First-principles data

With phonons alone in r2SCAN, at 300 K, we obtain for Rb3Zn4As4I [P4/mmm, #123] a mean free path of electrons at 300 K in r2SCAN of 8.7 nm.

With DFT-r2SCAN, we obtain for TmHO [R-3m, #166] a formation energy of -2.55 eV/atom.

With DFT-r2SCAN, we obtain for Li2ZnSeS [P3m1, #156] a density of 3.54 g/cm³, an energy above competing phases of 28 meV/atom and a cohesive energy of 3.24 eV/atom.

With DFT-HSE06, we obtain for HgTe6 [C2, #5] a calculated band gap of 1.03 eV.

Calculations on Ta2Fe4GaAl [P4/mmm] with DFT-PBEsol yield a formation energy of -0.42 eV/atom.

Calculations on Ba2BiCdO6 [Fm-3m, #225] with a learned potential, harmonic, on a structure that the potential relaxed and DFT didn't yield a lowest optical phonon at Γ (negative if imaginary) by a learned potential of -91 cm⁻¹, a highest phonon at Γ without the LO shift by a learned potential of 665 cm⁻¹, a lowest phonon among the waves that double the cell (negative if imaginary) by a learned potential of -58 cm⁻¹, a most imaginary phonon (negative, or 0 if there is none) by a learned potential of -91 cm⁻¹, a top of the phonon spectrum by a learned potential of 667 cm⁻¹ and a frequency of the octahedra's tilt (negative if imaginary) by a learned potential of -91 cm⁻¹.

With rev-vdW-DF2, we obtain for Hf2CS2 [P-3m1] a density of 8.10 g/cm³, an energy above competing phases of 117 meV/atom and a states at Fermi level of 0.21 per eV per atom.

Calculations on Co2Al4O9 [P-3, #147] with DFT-r2SCAN yield a lattice thermal conductivity in its best direction at 300 K by the Boltzmann equation in r2SCAN of 32.53 W/(m K).